At the PBEsol level, the polar Pca2₁ phase of ZrO2 with 6.25 cat.% Al and 6.25 cat.% Ta (single-domain (001) epitaxial film at 0% in-plane biaxial strain, single Zr28Al2Ta2O64 SQS, 1 ∥ long axis, 3 ∥ polarization defined relative to the fluorite phase) (remark: not checked against measurements) shows an effective piezoelectric coefficient d33,f of a clamped film along the film normal of -4.62 pm/V.
At the optB88-vdW//r2SCAN+rVV10 level, the reaction N-H* + Ru(tmm)(CO)3 → N-Ru(CO)3(tmm·H)* (Ru(tmm)(CO)3 = tricarbonyl(trimethylenemethane)ruthenium) at a full inhibitor layer of methanesulfonic acid (bound by MeSO3H + NH2* → CH3SO3* + NH3; 3.4 per nm²), less one molecule per cell, on amorphous Si3N4 with 4.3 NH2 and 4.3 NH per 100 Å² of surface (supercell area of 1.16 nm²) (remark: not checked against measurements; its edge-sharing tetrahedra may be unusually reactive; one patch of a glass that a learned potential made; the slab has a lower form) shows a transition-state energy relative to the separated reactants of 1.11 eV, a reaction barrier from the adsorbed state of 1.95 eV, a TS energy on the inhibited surface relative to that on the uninhibited surface, each at its best site of 0.97 eV and a final-state energy with products adsorbed, relative to reactants at infinite separation of 0.57 eV.
According to PBEsol, interstitial Au in InGaZnO4 (P2/m) (with its cations ordered, in the lowest form on its migration path) (remark: depends on the cell's size; a rival form or path lies close; not checked against measurements) has a lowest principal elastic dipole moment at charge +1 and E_F = E_v (positive sign: defect expands the lattice) of 19.1 eV, an elastic dipole P_mid (intermediate eigenvalue, positive for outward expansion of the crystal), charge +1, E_F = VBM of 26.8 eV and a highest elastic dipole principal value for the defect with charge +1, Fermi level at the top of the valence band (expansion positive) of 33.6 eV.
At the ωB97M-V//PBE0-D3(BJ) level, the gas-phase reaction In(NMe2)3 → In(NMe2)2 + NMe2 (remark: not checked against measurements) shows an enthalpy of bond dissociation at 298 K of 232.4 kJ mol⁻¹, a G(products) − G(reactants) at 298 K and 1 bar of 176 kJ mol⁻¹, a G(products) − G(reactants) at 500 K and 1 bar of 135 kJ mol⁻¹ and a G(products) − G(reactants) at 700 K and 1 bar of 94 kJ mol⁻¹.